First-principles data

| Compound | Symmetry | Functional | Remark | ΔH_mix relative to Hf5SSe9 (Cm) and Zr5SSe9 (Cm) [meV/atom] |
|---|---|---|---|---|
| Hf2Zr3SSe9 | Cm | LDA | doubtful: it includes the strain energy of another functional's geometry | -0.890 |